DFT results

amorphous Si$_{0.68}$Sc$_{0.23}$La$_{0.09}$O$_{1.84}$; HSE06 (remark: a learned potential made the glass); theoretical gap with tail states: 5.669 eV
amorphous Al$_{0.72}$Si$_{0.28}$O$_{1.64}$; HSE06 (remark: a learned potential made the glass); theoretical gap with tail states: 5.497 eV
amorphous SiLaSrO$_{x}$N$_{y}$ (Si:La:Sr = 55:25:20, O:N = 81:19); HSE06 (remark: a learned potential made the glass); theoretical gap with tail states: 4.464 eV
amorphous SiAlTiO$_{x}$N$_{y}$ (Si:Al:Ti = 73:22:5, O:N = 76:24); r2SCAN (remark: a learned potential made the glass); theoretical gap with tail states: 2.486 eV
amorphous Si$_{0.66}$Y$_{0.19}$Al$_{0.15}$O$_{1.83}$; HSE06 (remark: a learned potential made the glass); theoretical gap with tail states: 5.863 eV
amorphous SiTaO$_{x}$N$_{y}$ (Si:Ta = 86:14, O:N = 93:7); HSE06 (remark: a learned potential made the glass); theoretical gap with tail states: 4.325 eV
amorphous SiAlTaO$_{x}$N$_{y}$ (Si:Al:Ta = 62:23:15, O:N = 90:10); HSE06 (remark: a learned potential made the glass); theoretical gap with tail states: 4.207 eV
amorphous Y$_{0.45}$Si$_{0.37}$Mg$_{0.18}$O$_{1.595}$; HSE06 (remark: a learned potential made the glass); theoretical gap with tail states: 5.548 eV